First-principles data

compound  case  theory  shortest bond length Ru-O [Å]  longest bond length Ru-O [Å]  bond length Ru-O (to the surface) [Å]  height above the adsorbate-free surface's top heavy atom [Å]
La₂O₃(0001) (hexagonal phase, clean surface)  Ru atom (bonded to 4 O, and to O of the surface) of intact adsorbed RuO4, θ = 0.83 nm⁻²  r²SCAN+rVV10  1.70  1.73  2.13  2.2